{"formula": "amorphous In-Ga mixed oxide with a molar In-to-Ga ratio of 1:5", "case": "Ga atom (bonded to 5 O; to 4 O without the defect; 3.91 Å from the defect) at interstitial H (charge -1; as a hydroxyl; nearest metals Ga at 2.5 Å, In at 2.7 Å, Ga at 2.7 Å, Ga at 2.9 Å and Ga at 2.9 Å)", "xc": "HSE06 on r²SCAN geometries", "remark": "such values missed their lab check; a learned potential made the glass; metals trap two of the electrons, and in HSE06 such forms are almost never as stable as charge +1; the sign means little, as η is near 1", "quadrupole coupling C_Q of ⁷¹Ga [MHz]": -18.5}
{"formula": "amorphous Ga-Zn mixed oxide with a molar Ga-to-Zn ratio of 5:1", "case": "Ga atom (bonded to 5 O; to 4 O without the defect; 2.58 Å from the defect) at interstitial H (charge -1; as a hydroxyl; nearest metals Ga at 2.5 Å, Zn at 2.5 Å, Ga at 2.6 Å, Ga at 2.7 Å and Ga at 2.9 Å)", "xc": "HSE06 on r²SCAN geometries", "remark": "such values missed their lab check; a learned potential made the glass; metals trap two of the electrons", "quadrupole coupling C_Q of ⁷¹Ga [MHz]": 11.8}
{"formula": "amorphous mixed oxide of indium, gallium and zinc in the atomic proportions 5:1:6", "case": "Ga atom (bonded to 4 O; 2.24 Å from the defect) at interstitial H (charge -1; as H on metal; nearest metals In at 1.8 Å, Ga at 2.2 Å, Zn at 2.6 Å, Zn at 2.7 Å and Ga at 2.9 Å)", "xc": "r2SCAN meta-GGA", "remark": "such values missed their lab check; a learned potential made the glass; usually not the lowest form at this charge", "quadrupole coupling C_Q of ⁷¹Ga [MHz]": -12.8, "field-gradient asymmetry η": 0.42}
{"formula": "amorphous mixed oxide of indium, gallium and zinc in the atomic proportions 1:2:1", "case": "Ga atom (bonded to 4 O; to 5 O without the defect; 2.51 Å from the defect) at an O vacancy holding one H (charge -1; as H on metal; the missing O was bonded to 2 In, 1 Ga and 1 Zn; nearest metals Zn at 1.9 Å, In at 2.3 Å, In at 2.3 Å, Ga at 2.5 Å and In at 3.4 Å)", "xc": "r2SCAN meta-GGA", "remark": "such values missed their lab check; a learned potential made the glass; it may ionize in a larger cell; metals trap two of the electrons, and in HSE06 such forms are almost never as stable as charge +1", "quadrupole coupling C_Q of ⁷¹Ga [MHz]": 10.8, "field-gradient asymmetry η": 0.51}
{"formula": "amorphous mixed oxide of indium, gallium and zinc in the atomic proportions 1:4:1", "case": "Ga atom (bonded to 5 O; to 6 O without the defect; 2.34 Å from the defect) at an O vacancy (charge +2; the missing O was bonded to 3 Ga; nearest metals Ga at 1.6 Å, Ga at 2.3 Å, Ga at 3.0 Å, Ga at 3.2 Å and Ga at 3.3 Å)", "xc": "LAK on r²SCAN geometries", "remark": "such values missed their lab check; a learned potential made the glass; includes a lasting rearrangement of the glass", "quadrupole coupling C_Q of ⁷¹Ga [MHz]": 7.0}
{"formula": "amorphous In-Ga oxide (In:Ga = 1:1)", "case": "Ga atom (bonded to 4 O; 3.42 Å from the defect) at interstitial H (charge -1; as a hydroxyl; nearest metals Ga at 2.3 Å, Ga at 2.6 Å, In at 2.6 Å, In at 2.9 Å and Ga at 3.1 Å)", "xc": "HSE06 on r²SCAN geometries", "remark": "such values missed their lab check; a learned potential made the glass; metals trap two of the electrons, and in HSE06 such forms are almost never as stable as charge +1; includes a lasting rearrangement of the glass", "quadrupole coupling C_Q of ⁷¹Ga [MHz]": 12.7}
{"formula": "amorphous Ga-Zn mixed oxide with a molar Ga-to-Zn ratio of 2:1", "case": "Ga atom (bonded to 4 O; 2.02 Å from the defect) at an O vacancy (charge +2; the missing O was bonded to 3 Ga; nearest metals Ga at 2.0 Å, Ga at 2.5 Å, Ga at 3.1 Å, Ga at 3.5 Å and Ga at 3.5 Å)", "xc": "r2SCAN meta-GGA", "remark": "such values missed their lab check; a learned potential made the glass; the sign means little, as η is near 1", "quadrupole coupling C_Q of ⁷¹Ga [MHz]": -28.5, "field-gradient asymmetry η": 1}
{"formula": "amorphous mixed oxide of indium, gallium and zinc in the atomic proportions 2:3:1", "case": "Ga atom (bonded to 4 O; 2.95 Å from the defect) at an O vacancy (charge +2; the missing O was bonded to 2 In, 1 Ga and 1 Zn; nearest metals In at 2.3 Å, Zn at 2.3 Å, In at 2.9 Å, Ga at 2.9 Å and Ga at 3.4 Å)", "xc": "r2SCAN meta-GGA", "remark": "such values missed their lab check; a learned potential made the glass", "quadrupole coupling C_Q of ⁷¹Ga [MHz]": -23.0, "field-gradient asymmetry η": 0.10}
{"formula": "amorphous In-Ga oxide (In:Ga = 2:1)", "case": "Ga atom (neighbours O at 1.82, 1.83, 1.83 and 1.94 Å; nearest metal Ga at 3.00 Å; 3.17 Å from the defect) at interstitial H (charge +1; as a hydroxyl; nearest metals In at 2.5 Å, In at 2.6 Å, In at 2.7 Å, In at 2.7 Å and Ga at 3.2 Å)", "xc": "LAK on r²SCAN geometries", "remark": "such values missed their lab check; a learned potential made the glass", "quadrupole coupling C_Q of ⁷¹Ga [MHz]": 21.2, "field-gradient asymmetry η": 0.88}
{"formula": "amorphous In-Ga mixed oxide with a molar In-to-Ga ratio of 1:2", "case": "Ga atom (bonded to 4 O; 3.59 Å from the defect) at interstitial H (charge -1; as a hydroxyl; nearest metals Ga at 2.4 Å, In at 2.8 Å, Ga at 2.9 Å, Ga at 3.1 Å and Ga at 3.4 Å)", "xc": "HSE06 on r²SCAN geometries", "remark": "such values missed their lab check; a learned potential made the glass; metals trap two of the electrons, and in HSE06 such forms are almost never as stable as charge +1", "quadrupole coupling C_Q of ⁷¹Ga [MHz]": 27.4}
{"formula": "am-Ga2O3", "case": "Ga atom (bonded to 4 O; 3.77 Å from the defect) at interstitial H (charge +1; as a hydroxyl; nearest metals Ga at 2.4 Å, Ga at 2.5 Å, Ga at 2.7 Å, Ga at 3.0 Å and Ga at 3.5 Å)", "xc": "HSE06 on r²SCAN geometries", "remark": "such values missed their lab check; a learned potential made the glass; includes a lasting rearrangement of the glass", "quadrupole coupling C_Q of ⁷¹Ga [MHz]": 20.6}
{"formula": "amorphous mixed oxide of indium, gallium and zinc in the atomic proportions 3:2:1", "case": "Ga atom (bonded to 4 O; 3.42 Å from the defect) at an O vacancy holding one H (charge +1; as H on metal; the missing O was bonded to 1 In, 2 Ga and 1 Zn; nearest metals Ga at 1.8 Å, In at 2.0 Å, Ga at 2.6 Å, Zn at 3.1 Å and Ga at 3.2 Å)", "xc": "HSE06 on r²SCAN geometries", "remark": "such values missed their lab check; a learned potential made the glass; the sign means little, as η is near 1", "quadrupole coupling C_Q of ⁷¹Ga [MHz]": -11.0}
{"formula": "amorphous Ga-Zn mixed oxide with a molar Ga-to-Zn ratio of 1:1", "case": "Ga atom (bonded to 5 O; 3.98 Å from the defect) at an O vacancy (charge +2; the missing O was bonded to 4 Zn; nearest metals Zn at 2.3 Å, Zn at 2.5 Å, Zn at 2.7 Å, Zn at 2.7 Å and Ga at 3.3 Å)", "xc": "r2SCAN meta-GGA", "remark": "such values missed their lab check; a learned potential made the glass", "quadrupole coupling C_Q of ⁷¹Ga [MHz]": 12.7, "field-gradient asymmetry η": 0.55}
{"formula": "amorphous mixed oxide of indium, gallium and zinc in the atomic proportions 1:1:2", "case": "Ga atom (neighbours O at 1.91, 1.92, 1.96 and 1.98 Å; H at 1.66 Å; nearest metal Zn at 2.84 Å; 1.66 Å from the defect) at interstitial H (charge -1; as H on metal; nearest metals Ga at 1.7 Å, Zn at 1.8 Å, Zn at 2.3 Å, Ga at 2.4 Å and Ga at 3.5 Å)", "xc": "r2SCAN meta-GGA", "remark": "such values missed their lab check; a learned potential made the glass; usually not the lowest form at this charge", "quadrupole coupling C_Q of ⁷¹Ga [MHz]": 18.6, "field-gradient asymmetry η": 0.34}